tantalum at the Σ9 (114)[1-10] symmetric tilt grain boundary in fcc copper, 1 solute atom per 1.08 nm² | r2SCAN (remark: only its sign was checked against measurements) | ΔW_sep per solute atom (Rice-Wang), solute at the most stable site of either fracture surface, negative for embrittlement: 0.39 eV | solute-induced change in work of separation, with the solute at its most stable site on either fracture surface: 0.06 J m⁻²
non-crystalline In–Ga–Zn oxide with [In]:[Ga]:[Zn] = 1:3:6, H atom (neighbours Zn at 1.73 Å (which has 3 O), In at 1.88 Å (5 O); nearest O at 2.55 and 2.67 Å) at an O vacancy with one H 2.3 Å away (charge -1; as H on metal; the missing O was bonded to 1 Ga and 3 Zn; the metals nearest to the vacant site are Ga at 1.5 Å, Zn at 1.7 Å, Zn at 1.7 Å, Zn at 2.6 Å and In at 3.4 Å) | LAK on r2SCAN geometries (remark: such values missed their lab check, which had only other elements; a learned potential made the glass; metals trap two of the electrons, and in HSE06 such forms are almost never as stable as charge +1) | C_Q(²H): 0.065 MHz | electric field gradient asymmetry parameter: 0.09
non-crystalline In–Ga–Zn oxide with [In]:[Ga]:[Zn] = 1:4:1, O atom (bonded to 2 Ga and 1 Zn at 1.83 to 1.98 Å), defect-free quenched configuration #6 | LAK on r2SCAN geometries (remark: such values missed their lab check; a learned potential made the glass) | nuclear quadrupole coupling constant C_Q of ¹⁷O: 5.42 MHz
In–P bond cleavage in In(OH)2(H2O)-PH2 (a cluster model of InP) by OH⁻ in aqueous solution, reactants plus 3 explicit H2O, etchant conc. 1 M, hydrolysis route | PBE0-D3(BJ)/SMD//B3LYP-D4 (remark: this method missed its lab check; the change with temperature is unreliable; the metal has fewer neighbors than in many solids, so may react far more easily than its film; the metal may hold too few waters; ωB97M-V's barriers on metals are below measured ones) | base-10 logarithm of the per-bond Eyring rate in s⁻¹ at 80 °C and an etchant concentration of 1 mol L⁻¹: -3.6
the first transition state in the aqueous cleavage of the Sc-N bond of ScF2(H2O)-NHSc(OH)2(H2O) (a cluster model of ScN) by H3PO4, 3 further explicit waters, etchant at 1 mol/L, a path on which the metal first binds the new group; at this point: Sc-O forms | ωB97M-V/SMD//B3LYP-D4 | Wiberg bond index of the Sc–N bond to the leaving group: 0.50 | IAO charge on the central Sc atom: 1.49 e | partial charge on the leaving nitrogen from intrinsic atomic orbital analysis: -1.00 e | WBI of the forming Sc–O bond: 0.07
CH3C/NiAl(100) (Al-terminated) | rev-vdW-DF2 (remark: some starts fell apart, so it may be short-lived) | shortest C-Al distance (adsorbate C, surface Al): 2.16 Å | C–C bond length in the adsorbate: 1.54 Å | adsorbate C–H bond length: 1.10 Å
H2O impurity (one molecule, intact or as two OH) in underdense amorphous InGaZnO4 (5.53 g/cm³) | DD-PBE0 (remark: a learned potential made the glass; not checked against measurements, and a related check on crystals missed) | standard deviation over sites neighboring voids of the energy change on splitting the molecule into two hydroxyls: 0.39 eV
α-cristobalite SiO2(101) with 4.9 Q³ silanols/nm², C atom (in C8H21HfN2O; bonded to 3 H and C; one of 4 alike) of the adsorbed product of the step O-Hf(NEt2)3* + H2O → O-Hf(NEt2)2(OH)* + HNEt2 (earlier: Hf(NEt2)4 binds at O-H and loses NEt2 as HNEt2), surface coverage 0.61 nm⁻² | PBEsol ΔSCF on r2SCAN+rVV10 geometries (remark: not checked against measurements; the product may have lower forms) | core-level C 1s binding-energy shift (relative to C bonded to 3 H and C in gaseous Hf(NEt2)4): -0.02 eV
non-crystalline In–Ga–Zn oxide with [In]:[Ga]:[Zn] = 3:2:1, Zn atom (bonded to 5 O; 2.90 Å from the defect) at an O vacancy holding one H (charge -1; as H on metal; the missing O was bonded to 2 In, 1 Ga and 1 Zn; nearest metals Ga at 1.6 Å, In at 2.1 Å, In at 2.2 Å, Zn at 2.9 Å and Zn at 3.0 Å) | r2SCAN (remark: such values missed their lab check; a learned potential made the glass; it may ionize in a larger cell; metals trap two of the electrons, and in HSE06 such forms are almost never as stable as charge +1) | electric quadrupole interaction constant C_Q(⁶⁷Zn): 30.3 MHz | electric field gradient asymmetry parameter: 0.50
normal Si-Si linkage near the interface of Si-lattice-matched strained Si0.75Ge0.25(001) with SiO2, depth in Si0.75Ge0.25 = 1.6 Å relative to interface 1, first-shell neighbours 1×O, 3×Si | HSE06 (remark: one site in one model) | shortest distance across the site, Si-Si (charge state 0): 2.33 Å
4H-SiC, carbon-on-silicon antisite defect neighboring titanium replacing silicon, 4H polytype, charge -1, spin 1/2, on the quasi-cubic site of Si and the quasi-cubic site of Si, about C1 symmetry, nucleus: Si with 4 C at 1.84 to 1.90 Å, 3.17 Å from the atom with the most spin | HSE06 (remark: the isotropic part lacks core polarization) | isotropic hyperfine constant a(²⁹Si): -30.5 MHz | b(²⁹Si) (A∥ = a + 2b): -1.35 MHz
oxygen interstitial (O_i) in a-In-Ga-Zn-O with In:Ga:Zn = 2:1:2, site whose relaxed q = 0 state is a peroxy group, bonds in Å: first O to Zn 2.00 and In 2.14, second O to Zn 1.93 and In 2.27 | HSE06 (relaxed in HSE06) (remark: a learned potential made the glass; not checked against measurements, and a related check on crystals missed; one site in one model; includes a lasting rearrangement of the glass) | (−/2−) double acceptor level below the conduction band: 0.81 eV | (0/2−) transition level above the valence band: 1.99 eV | (−/2−) double acceptor level above the valence band: 1.55 eV
excess Y atom in non-crystalline ZrO2, net charge +3, Fermi energy at midgap, cell average over ground-state sites | DD-PBE0 on r2SCAN geometries (remark: not checked against measurements; a learned potential made the glass) | E_sol vs. isolated Y atom: -10.71 eV
aqueous cleavage of the Ti-N bond of Ti(OOH)(OH)2-NHTi(OH)3 (a cluster model of titanium nitride in peroxide) by HF2⁻, 3 extra explicit H2O, [etchant] = 1 M, incoming ligand coordinates to the metal first | r2SCAN-D4/SMD//B3LYP-D4 (remark: this method missed its lab check; includes the metal's uptake of water; the metal may hold too few waters; forms with a further bridge, which can be much lower, were left out) | Gibbs free energy of association of the separated reactants into the reactant complex at 25 °C: -9.8 kJ/mol | ΔG_TS1 relative to the sum of the isolated reactants (Ti–F bond making, T = 25 °C): -3.1 kJ/mol | Gibbs free energy of the intermediate (bond intact, new non-water ligand on the metal) relative to the separated reactants at 25 °C: -50.5 kJ/mol | Gibbs free energy change from the separated reactants to the product complex at 25 °C: -111.5 kJ/mol
ordered Mg0.25Zn0.75Se (space group P-43m, #215), platinum replacing magnesium, ordered structure, atoms exchanged with the bulk elements | r2SCAN with HSE06 band edges (remark: not checked against measurements) | defect formation energy E^f for a mid-gap Fermi level: 4.14 eV | lowest-formation-energy charge state at midgap: 0.00 e
isolated (100)-oriented AlN film with 6 cation layers, taken from the body-centred tetragonal P42/mnm structure, hkl for a 5.3 × 5.3 × 3.1 Å cell, 2×1 in-plane cell, +3 H2O per face per 33 Å² | r2SCAN on r2SCAN+rVV10 geometries (remark: the same calculation in r2SCAN+rVV10 missed its lab check) | surface energy σ (mean of both faces, relative to the crystal and free H2O at 0 K): -1.88 J m⁻² | energy of adsorption on the initially bare film, per H2O (negative when energetically favoured): -2.472 eV
zinc-blende InAs (space group F-43m), interstitial Ni | HSE06 (remark: this charge state isn't settled) | nearest-neighbour distance dNN of Ni (neighbour: As), charge +1: 2.42 Å
a-AlF3, reaction Al(NH3)* + 3 F* → Al vacancy + AlF3(NH3)(g) at a top Al atom (originally bonded to 5 F), simulation cell with a 1.39 nm² cross-section parallel to the surface | ωB97M-V//r2SCAN+rVV10 (remark: not checked against measurements; a state may be metastable; one site of one small amorphous model) | desorption energy of the volatile etch product: 3.69 eV
HfSSe (S/Hf/Se, bottom to top) atop monolayer ZrS2, AbC CaB stacking, anion positions in capital letters, lowest plane first, strained to remove the lattice mismatch | optB86b-vdW (remark: not checked against measurements) | electrostatic potential difference (vacuum above minus vacuum below): 33.7 mV
zinc-blende InP (space group F-43m), Ga on P's site, charge 0, spin 1, about C3v symmetry | HSE06 (remark: the ground state is unsure) | total spin-up minus spin-down population of the Ga atoms: 0.63 electrons | total spin-up minus spin-down population of the In atoms: 0.65 electrons | total spin-up minus spin-down population of the P atoms: 0.72 electrons
ZrO2/SiO2 on Si(001), Si dangling bond (backed by three Si) (charge 0; spin moment 1 μB; 0.7 Å into the Si from the Si/SiO2 interface at the channel's lower face; nearest its centre are Si at 0.0 Å, Si at 2.3 Å and Si at 2.3 Å) in a stack | PBEsol on HSE06 geometries (remark: atoms' shifts narrowly missed their lab check; one small model of the interface) | average initial-state O 1s BE shift due to the defect for 2 atoms 3.7 Å from its center: -0.03 eV | initial-state Si 2p binding energy shift due to the defect, for a single atom 3.7 Å from the defect centre: -0.02 eV | average initial-state Si 2p BE shift due to the defect for 3 atoms 3.8 Å from its center: -0.05 eV | average initial-state Si 2p BE shift due to the defect for 2 atoms 4.0 Å from its center: -0.02 eV
a 5-atom Bi cluster on Ir(111), lowest flat-lying form | r2SCAN+rVV10 | min. d(Bi–Bi), intracluster: 3.26 Å | shortest adsorbate–Ir(surface) distance: 2.65 Å | total Bader charge of the cluster: 2.22 e | Σm_Hirshfeld over the cluster atoms (spin only): 0.0 Bohr magnetons | adhesion energy of the cluster to the support, without cluster relaxation energy (positive = attractive): 17.36 eV
AlEt3 adsorbed on Si(111), with one Cl on each top Si atom, coverage 0.87 × 10¹⁴ cm⁻², molecular state | r2SCAN+rVV10 (remark: not checked against measurements; counts from the monomer, though the vapour can be largely dimers) | adsorbate binding energy Eb (more negative = stronger binding): -0.53 eV
gaseous PdCp(NH2), name: amido(cyclopentadienyl)palladium | CCSD(T)//ωB97X-D3(BJ) (remark: not checked against measurements; lacks the spin-orbit correction) | vertical detachment energy (VDE) of the structurally rearranged anion: 2.24 eV